First-principles data

[one-shot HSE06 on r²SCAN+rVV10 orbitals and geometries] a free-standing (011) film of 8 cation layers cut from polar orthorhombic (Pca21) ZrO2, polar axis c, with 1 × (O replaced by 2 F) on each face per 38 Å² cell, faces named by its polarization as cut (remark: not checked against measurements; the film left that phase as it relaxed, and what it became depends on the search; the k-mesh can miss a band edge): ionization energy I at the face with positive polarization charge = 8.54 eV, ionisation potential at the negatively polarised face = 8.65 eV, EA of the positively polarized surface = 3.06 eV, P− surface electron affinity = 3.16 eV, calculated band gap (counting any surface states) = 5.49 eV
[one-shot HSE06 on r²SCAN+rVV10 orbitals and geometries] a free-standing (111) film of 5 cation layers cut from monoclinic (P21/c) HfO2, 2×1 cell, bare (remark: not checked against measurements; the k-mesh can miss a band edge): energy from the valence band maximum to the vacuum level (average of both surfaces) = 7.93 eV, χ (mean of both faces) = 2.17 eV, calculated band gap (counting any surface states) = 5.76 eV
[r²SCAN+rVV10] M-phase (P21/c) Hf0.5Zr0.5O2 (-101) film with 8 layers of metal ions and vacuum on both sides, ordering: alternating Hf/Zr planes, cell: 2×1, adsorbates: none (remark: the same calculation in HSE06 missed its lab check; the k-mesh can miss a band edge): ionisation potential from the bulk valence band maximum averaged over the two faces = 6.70 eV